Simulation summary

NbReS₂Te₂ in Imm2 / PET-MAD-S 1.6 (machine-learned potential) / bulk modulus B_0: 53 GPa
ordered Hf₀.₅Zr₀.₅N in P6̄m2 / PET-OMat-S (machine-learned potential) / bulk modulus B_0: 237 GPa
Cs₃KAg₂Sb₂ in Pm / r2SCAN / bulk modulus B_0: 16 GPa
TaRh in P4/nmm / PBEsol / bulk modulus B_0: 236 GPa
CsAlBiH in P3m1 / r2SCAN / bulk modulus B_0: 24 GPa
CoNi₅Cu₁₀ in Cmmm / EAM (force field) / bulk modulus B_0: 129 GPa
Zr₄PdPt₃In₈ in I4/mmm / PET-OMat-S (machine-learned potential) / bulk modulus B_0: 108 GPa
SrIr₂Si₂ in I4/mmm / PET-OMat-S (machine-learned potential) / bulk modulus B_0: 105 GPa
Cs₂InCl₅ in I4mm / HSE06 / bulk modulus B_0: 9 GPa
HgPbTe₂ in P4/mmm / PBEsol / bulk modulus B_0: 47 GPa
Ga₂AlAsS₃ in Cm / MACE-MPA-0 (machine-learned potential) / bulk modulus B_0: 41 GPa
SrCaRh₂Ge₂ in P4mm / PET-OMAD-S (machine-learned potential) / bulk modulus B_0: 54 GPa
CsK₂At₃ in P3̄m1 / PBEsol / bulk modulus B_0: 10 GPa
LuLi₃Ag₂ in C2/m / PBEsol / bulk modulus B_0: 41 GPa
Cs₂K₂CdP₂ in R3̄m / PBEsol / bulk modulus B_0: 16 GPa
VW3Cr4 in P4/mmm / PBEsol / bulk modulus B_0: 285 GPa